RPBE//r2SCAN+rVV10 gives the etch step (*As)2(*AsCl)GaCl → the surface without it + GaCl(g) (GaCl leaving; once the site has reacted with 1 Cl2) on clean GaAs(110) surface (lateral cell size: 1.35 nm²) (remark: not checked against measurements) a reaction energy (to the separated products) of 1.35 eV and a desorption energy of the gaseous product of 0.44 eV.

G0W0@ωB97X-D3(BJ)//ωB97X-D3(BJ) gives gaseous Co(PF3)3 (name: tris(trifluorophosphine)cobalt) (remark: not checked against measurements) a binding energy of occupied level 1 (counted from the highest, with levels of like energy grouped) of 8.1 eV, a binding energy of occupied level 2 (counted from the highest, with levels of like energy grouped) of 8.3 eV, a binding energy of occupied level 3 (counted from the highest, with levels of like energy grouped) of 8.8 eV, a binding energy of occupied level 4 (counted from the highest, with levels of like energy grouped) of 8.9 eV, a binding energy of occupied level 5 (counted from the highest, with levels of like energy grouped) of 9.0 eV and a binding energy of occupied level 6 (counted from the highest, with levels of like energy grouped) of 9.7 eV.

r2SCAN ΔSCF on r2SCAN+rVV10 geometries predicts that a Ti atom (bonded to 4 N, and to 2 O of the surface) of intact adsorbed Ti(NMe2)4 on bare monoclinic ZrO2(-111) (coverage 0.75 per nm²) (remark: its lab check passed, but had no case like this; its calibration, in a metal, may not carry over; less sure for a transition metal in a compound) has a core-level Ti 2p3/2 binding energy (from the vacuum level of the adsorbate-free surface, calibrated to one measured line) of 461.41 eV.

r2SCAN+rVV10 predicts that the etch step (*O)3SiF + HF(g) → (*O)2SiF2 + *OH (HF breaking the Si-O back bond) on α-cristobalite SiO2(101) at 4.9 NH2/nm² (lateral cell size: 1.63 nm²) (remark: the surface is metastable, as it has a lower form) has a Si-F distance at the transition state (a bond that the reaction forms) of 1.91 Å, a O-H distance at the transition state (a bond that the reaction forms) of 1.12 Å, a F-H distance at the transition state (a bond that the reaction breaks) of 1.26 Å, a Si-O distance at the transition state (a bond that the reaction breaks) of 1.75 Å and a lower bound on the transition state's imaginary frequency of 558 cm-1.